Calculated properties

r2SCAN predicts that Pb3Ga5 in C222 has a formation enthalpy of 0.1 eV per atom.
PBEsol gives Zn3Au3Si2 in Pmmm (under 8 GPa) a calculated band gap of 0.0 eV.
MACE-MPA-0 (machine-learned potential) predicts that Heusler Ru2HfSn in Fm-3m has a volume of 16 Å3/atom.
PBE predicts that BaZnPF in P4/nmm has a formation enthalpy of -1.9 eV per atom.
PET-OMAD-S+D3(BJ) (machine-learned potential) predicts that ordered Mg0.25Cd0.5Zn0.25Te in I-4 has an elastic stiffness coefficient c44 of 19.89 GPa, a νH of 0.355, a polycrystalline P-wave velocity of 3.424 km s⁻¹, a polycrystalline shear wave velocity of 1.621 km s⁻¹ and a Debye temperature from elastic wave velocities of 172.6 K.
PBEsol predicts that ordered Ga0.5Al0.5N in P3m1 (uniaxial strain ∥ [0001]: +1%) has an average electron effective mass of 0.24 m_0.
r2SCAN predicts that IrRhAl2 in P4/mmm (remark: without LO-TO splitting) has a top zone-centre optical mode of 431 cm^-1.
PBE predicts that Sn2CSiO8 in C2 (remark: doubtful) has a hole effective mass (harmonic mean over directions) of 6.067 m_0.